trirutile nickel tantalate
functional: optB88-vdW
formation energy from the elements: -2.62 eV atom⁻¹

monoclinic perovskite bismuth manganese trioxide (C2/c)
functional: r2SCAN, corrected for spin-orbit coupling
formation energy from the elements: -1.58 eV atom⁻¹